Li$_2$SiGeO$_5$ (#9) by AM05 (remark: doubtful: it includes the strain energy of another functional's geometry) => mixing energy relative to Li$_2$Si$_2$O$_5$ and Li$_2$Ge$_2$O$_5$ in the Ccc2 structure 4.432 meV/atom